Computed values

alpha-Al₂O₃ (space group R3̄c), C atom occupying an Al lattice site neighboring a Ga atom occupying an Al lattice site (C_Al–Ga_Al), charge +3, spin 1, about C1 symmetry, nucleus: Al with 6 O at 1.83 to 2.00 Å, 3.26 Å from the atom with the most spin by DD-PBE0 on HSE06 geometries (remark: the sign means little, as η is near 1) -> ²⁷Al quadrupolar coupling constant -2.85 MHz
pristine monoclinic HfO₂(1̄11), surface Hf atom (bonded to 6 O, and to Cl of the adsorbate; 1.3 Å below the adsorbate-free surface's top heavy atom; one of 4 alike) beside the adsorbed product of the step ZrCl4 → ZrCl3* + Cl*, coverage 0.76 per nm² by PBEsol ΔSCF on r2SCAN+rVV10 geometries (remark: its lab check passed, but had no case like this; the product may have lower forms; less sure for a transition metal in a compound) -> EB(Hf 4f7/2) − EB(substrate Hf 4f7/2) 0.15 eV
HfZrO₄ (space group Cmmm), Cu atom occupying a Hf lattice site (Cu_Hf), with the pure elements as reservoirs by r2SCAN with HSE06 band edges (remark: not checked against measurements) -> defect formation energy with EF halfway between the VBM and CBM 9.45 eV, ground-state defect charge for EF − EV = Eg/2 -2 e
4H-SiC, C-on-Si antisite defect neighboring a Ga atom occupying a Si lattice site (C_Si–Ga_Si), 4H polytype, charge -1, on the Si site with 4 C at 1.89 to 1.90 Å and the Si site with 4 C at 1.88 to 1.89 Å, atom: C with 3 Si at 1.83 to 1.84 Å and 1 Ga at 1.98 Å, 2.0 Å from the defect by PBEsol ΔSCF on r2SCAN geometries (remark: such values missed their lab check) -> C 1s XPS chemical shift vs. the equivalent site in the defect-free crystal -0.99 eV, ΔEB(C 1s) relative to the perfect-crystal C site average -0.96 eV
Ru in place of one Al atom 2.9 Å below the Al-terminated NiAl(100) surface by BEEF-vdW on rescaled rev-vdW-DF2 geometries (remark: the same calculation in rev-vdW-DF2 missed its lab check on pure metals) -> E_segr from a like site at 5.7 Å depth to this site (negative if exothermic) -0.69 eV
the reaction Si2H6* → 2 SiH3* on Si-terminated HfSi(210) (axes b < c < a) by r2SCAN+rVV10//rev-vdW-DF2 (remark: the same calculation in rev-vdW-DF2 missed its lab check; an adsorbate has partly split) -> activation barrier relative to the adsorbed reactant 0.66 eV
N-on-O substitutional defect near the amorphous Al₂O₃/amorphous InGa₃Zn₂O₈ heterointerface, 1.8 Å into the amorphous Al2O3 from interface 1, at a site bonded to 2 Al + 1 Ga by TASK (remark: one site in one model; includes a wider rearrangement of the stack; not converged with the cell's size; the same calculation in HSE06 missed its lab check) -> U_eff (q = +2) 0.54 eV
Ni/Mo(110) (single adatom, 3% biaxial tensile strain) by DFT-PBEsol (remark: the same calculation in r2SCAN+rVV10 missed its lab check on metal adatoms) -> adatom adsorption energy, E_ads = E(slab+atom) − E(slab) − E(atom) -5.239 eV